Computed values

Compound, System, Method, Remark, Intrinsic coercive field from the path's steepest slope (forward) [MV/cm], Intrinsic coercive field from the path's steepest slope (backward) [MV/cm]
polar orthorhombic (Pca21) ZrO2 with Ni on 3.12% of the cation sites and compensating vacancies on 1.56% of the O sites, "stress-free, one quasi-random Zr31NiO63 cell, uniform polarization reversal through the tetragonal structure", r2SCAN, the same calculation in r2SCAN+rVV10 missed its lab check; probably an upper bound; real films switch at far lower fields, 10.4, 8.3
"GaN (wurtzite), Sc content 33.3% of cation sites", "film orientation (0001), biaxial strain +3%, one Ga₃₂Sc₁₆N₄₈ SQS, switching path: uniform, via layered hexagonal", PBEsol, the same calculation in r2SCAN+rVV10 missed its lab check; real films switch at far lower fields, 14.9, 14.8
wurtzite AlN with 16.7% Mg and 8.33% Ta on the cation sublattice, "film orientation (0001), biaxial strain -1%, one Al₃₆Mg₈Ta₄N₄₈ SQS, switching path: uniform, via layered hexagonal", PBEsol, the same calculation in r2SCAN+rVV10 missed its lab check; real films switch at far lower fields, 31.9, 30.4
w-Ga₀.₇₅Sc₀.₂₅N with mutually compensating cation and nitrogen vacancies (4.17% and 4.17% of the respective sublattices), "stress-free, single Ga₃₄Sc₁₂N₄₆ special quasirandom structure, collective polarization reversal through the hexagonal-BN-like intermediate", LDA, the same calculation in r2SCAN+rVV10 missed its lab check; includes an atom's hop to another site; real films switch at far lower fields, 30.1, 30.1
polar orthorhombic HfO₂ (space group 29) with a cation-site Ti fraction of 6.25%, "film orientation (001), biaxial strain -2%, one Hf₃₀Ti₂O₆₄ SQS, switching path: uniform, via tetragonal", r2SCAN, the same calculation in r2SCAN+rVV10 missed its lab check; real films switch at far lower fields, 20.1, 20.4
"AlN (wurtzite), La content 16.7% of cation sites", "film orientation (0001), biaxial strain -1%, one Al₄₀La₈N₄₈ SQS, switching path: uniform, via layered hexagonal", r2SCAN, the same calculation in r2SCAN+rVV10 missed its lab check; real films switch at far lower fields, 46.4, 46.0
polar orthorhombic ZrO₂ (space group 29) with a cation-site Si fraction of 6.25%, "(001) film, -3% biaxial strain, Zr₃₀Si₂O₆₄ SQS cell, homogeneous polarization switching via Pbcm with O crossing the cation planes", r2SCAN, the same calculation in r2SCAN+rVV10 missed its lab check; real films switch at far lower fields, 24.1, 24.0
"GaN (wurtzite), Sc content 50% of cation sites", "film orientation (0001), biaxial strain -2%, one Ga₂₄Sc₂₄N₄₈ SQS, switching path: uniform, via layered hexagonal", PBEsol, the same calculation in r2SCAN+rVV10 missed its lab check; real films switch at far lower fields, 21.2, 21.0